- Hf2AlSi2 in Immm, -0.8% biaxial strain in the (010) plane: DFT-r2SCAN (remark: without LO-TO splitting) top optical phonon 457 cm-1
- Zr2P2O in C2/m, #12, (100)-plane biaxial strain: -3%, cell clamped out of plane: DFT-r2SCAN (remark: without LO-TO splitting) top optical phonon 623 cm-1